First-principles data

With r²SCAN, we obtain for Ti(SeO<sub>3</sub>)<sub>2</sub> in P2<sub>1</sub>/c, no. 14 (at 300 K) a lattice thermal conductivity within one 100 nm grain (a) of 1.7 W/(m K), a lattice thermal conductivity within one 100 nm grain (b) of 1.4 W/(m K) and a lattice thermal conductivity within one 100 nm grain (c) of 1.1 W/(m K).